Computed values

DFT (PBEsol) gives W3Rh2Pt intermetallic (No. 123) an elastic modulus C33 of 542.1 GPa, an elastic modulus C44 of 210.5 GPa, a directionally averaged bare plasma frequency of 5.808 eV, an intraband plasma energy for polarisation parallel to the basal plane of 6.358 eV, a direction-averaged ρλ of 11.06 10⁻¹⁶ Ω m² and a resistivity–mean free path product in the basal plane of 9.296 10⁻¹⁶ Ω m². DFT (PBEsol) gives barium palladium tin silicide (BaPdSnSi2) (No. 107) an elastic modulus C33 of 127.0 GPa, an elastic modulus C44 of 46.51 GPa, a νH of 0.282, a polycrystalline longitudinal sound velocity of 4.607 km s⁻¹, a polycrystalline transverse sound velocity of 2.538 km s⁻¹ and a ΘD (elastic) of 301.6 K. DFT (r2SCAN) gives ZnInAl intermetallic (No. 129) an elastic modulus C33 of 100.6 GPa, an elastic modulus C44 of 18.83 GPa, a νH of 0.364, a polycrystalline longitudinal sound velocity of 3.802 km s⁻¹, a polycrystalline transverse sound velocity of 1.758 km s⁻¹ and a ΘD (elastic) of 220.8 K. DFT (PBEsol) predicts that HfAgNiAl intermetallic (No. 186) has an elastic modulus C33 of 246.7 GPa, an elastic modulus C44 of 64.22 GPa, a νH of 0.309, a polycrystalline longitudinal sound velocity of 4.910 km s⁻¹, a polycrystalline transverse sound velocity of 2.582 km s⁻¹ and a ΘD (elastic) of 341.7 K. DFT (PBEsol) predicts that Ca3Mg2Cu2As4 (P-3m1) has an elastic modulus C33 of 87.96 GPa, an elastic modulus C44 of 41.37 GPa, a νH of 0.216, a polycrystalline longitudinal sound velocity of 5.274 km s⁻¹, a polycrystalline transverse sound velocity of 3.173 km s⁻¹ and a ΘD (elastic) of 380.1 K. DFT (PBEsol) gives Ba3BSbO3 (No. 194) an elastic modulus C33 of 64.89 GPa, an elastic modulus C44 of 25.16 GPa, a νH of 0.258, a polycrystalline longitudinal sound velocity of 4.098 km s⁻¹, a polycrystalline transverse sound velocity of 2.340 km s⁻¹ and a ΘD (elastic) of 268.5 K. DFT (PBEsol) predicts that strontium zinc phosphide (SrZn2P2) (No. 164) has an elastic modulus C33 of 131.4 GPa, an elastic modulus C44 of 34.43 GPa, a νH of 0.241, a polycrystalline longitudinal sound velocity of 5.281 km s⁻¹, a polycrystalline transverse sound velocity of 3.085 km s⁻¹ and a ΘD (elastic) of 375.6 K. DFT (PBEsol) gives barium copper phosphide (BaCu4P2) (No. 166) an elastic modulus C33 of 158.1 GPa, an elastic modulus C44 of 34.68 GPa, a νH of 0.369, a polycrystalline longitudinal sound velocity of 4.535 km s⁻¹, a polycrystalline transverse sound velocity of 2.066 km s⁻¹ and a ΘD (elastic) of 274.6 K. DFT (PBEsol) predicts that calcium rhodium silver nitride (Ca2RhAgN) (No. 123) has an elastic modulus C33 of 339.0 GPa, an elastic modulus C44 of 33.78 GPa, a directionally averaged bare plasma frequency of 4.640 eV, an intraband plasma energy for polarisation parallel to the basal plane of 2.818 eV, an ωp ∥ c of 6.979 eV and a direction-averaged ρλ of 14.74 10⁻¹⁶ Ω m². DFT (PBEsol) predicts that CaTiGa intermetallic (No. 129) has an elastic modulus C33 of 69.85 GPa, an elastic modulus C44 of 25.22 GPa, a directionally averaged bare plasma frequency of 2.654 eV, an intraband plasma energy for polarisation parallel to the basal plane of 3.054 eV, an ωp ∥ c of 1.578 eV and a direction-averaged ρλ of 19.86 10⁻¹⁶ Ω m². DFT (PBEsol) predicts that YAg2In4 (P4/mmm) has an elastic modulus C33 of 114.8 GPa, an elastic modulus C44 of 39.71 GPa, a νH of 0.302, a polycrystalline longitudinal sound velocity of 3.776 km s⁻¹, a polycrystalline transverse sound velocity of 2.011 km s⁻¹ and a ΘD (elastic) of 236.9 K. DFT (PBEsol) predicts that magnesium zinc oxide (MgZn2O3) (No. 164) has an elastic modulus C33 of 311.7 GPa, an elastic modulus C44 of 67.91 GPa, a νH of 0.304, a polycrystalline longitudinal sound velocity of 6.984 km s⁻¹, a polycrystalline transverse sound velocity of 3.705 km s⁻¹ and a ΘD (elastic) of 579.8 K. rVV10 predicts that Ti3SSe3Te2 (No. 156) has an elastic modulus C33 of 43.77 GPa, an elastic modulus C44 of 12.02 GPa and a νH of 0.257. DFT (PBEsol) predicts that scandium palladium phosphide (ScPd5P) (No. 123) has an elastic modulus C33 of 288.6 GPa, an elastic modulus C44 of 60.24 GPa, a νH of 0.336, a polycrystalline longitudinal sound velocity of 5.315 km s⁻¹, a polycrystalline transverse sound velocity of 2.643 km s⁻¹ and a ΘD (elastic) of 358.0 K. DFT (PBEsol) predicts that Hf3NbC2N2 (P-6m2) has an elastic modulus C33 of 585.2 GPa, an elastic modulus C44 of 127.9 GPa, a νH of 0.245, a polycrystalline longitudinal sound velocity of 6.305 km s⁻¹, a polycrystalline transverse sound velocity of 3.664 km s⁻¹ and a ΘD (elastic) of 535.0 K. optB88-vdW predicts that silver barium arsenide (AgBaAs) (No. 187) has an elastic modulus C33 of 83.76 GPa, an elastic modulus C44 of 23.52 GPa, a νH of 0.257, a polycrystalline longitudinal sound velocity of 3.829 km s⁻¹, a polycrystalline transverse sound velocity of 2.190 km s⁻¹ and a ΘD (elastic) of 238.2 K. HSE12s gives lanthanum iron silicide (LaFeSi3) (No. 107) an elastic modulus C33 of 227.3 GPa, an elastic modulus C44 of 73.15 GPa, a νH of 0.246, a polycrystalline longitudinal sound velocity of 6.368 km s⁻¹, a polycrystalline transverse sound velocity of 3.697 km s⁻¹ and a ΘD (elastic) of 479.2 K. hybrid DFT (HSE06) gives TaRu3Al2 intermetallic (No. 123) an elastic modulus C33 of 440.5 GPa, an elastic modulus C44 of 112.7 GPa, a νH of 0.265, a polycrystalline longitudinal sound velocity of 6.308 km s⁻¹, a polycrystalline transverse sound velocity of 3.569 km s⁻¹ and a ΘD (elastic) of 489.7 K. hybrid DFT (HSE06) predicts that yttrium nickel silicide (YNiSi) (No. 129) has an elastic modulus C33 of 148.6 GPa, an elastic modulus C44 of 51.15 GPa, a νH of 0.275, a polycrystalline longitudinal sound velocity of 5.644 km s⁻¹, a polycrystalline transverse sound velocity of 3.143 km s⁻¹ and a ΘD (elastic) of 400.0 K. r2SCAN+rVV10 gives silver tin gallium fluoride (AgSnGaF6) (No. 143) an elastic modulus C33 of 44.28 GPa, an elastic modulus C44 of 12.15 GPa, a νH of 0.326, a polycrystalline longitudinal sound velocity of 3.256 km s⁻¹, a polycrystalline transverse sound velocity of 1.653 km s⁻¹ and a ΘD (elastic) of 234.1 K. DFT (PBEsol) predicts that AlGaAsSb (No. 156) has an elastic modulus C33 of 128.2 GPa, an elastic modulus C44 of 26.90 GPa, a νH of 0.264, an empirically predicted hardness HV of 5.144 GPa, a polycrystalline longitudinal sound velocity of 4.733 km s⁻¹ and a polycrystalline transverse sound velocity of 2.680 km s⁻¹. DFT (PBEsol) predicts that Cd4RbP2As (No. 123) has an elastic modulus C33 of 40.54 GPa, an elastic modulus C44 of 5.22 GPa and a νH of 0.319. DFT (PBEsol) predicts that Li2SiF6 (P-31m) has an elastic modulus C33 of 163.8 GPa, an elastic modulus C44 of 38.02 GPa, a νH of 0.233, a polycrystalline longitudinal sound velocity of 6.237 km s⁻¹, a polycrystalline transverse sound velocity of 3.679 km s⁻¹ and a ΘD (elastic) of 579.8 K. DFT (PBEsol) gives Cs2CdCl3I (I4mm) an elastic modulus C33 of 21.10 GPa, an elastic modulus C44 of 2.63 GPa, a νH of 0.322, a polycrystalline longitudinal sound velocity of 2.386 km s⁻¹, a polycrystalline transverse sound velocity of 1.222 km s⁻¹ and a ΘD (elastic) of 123.8 K.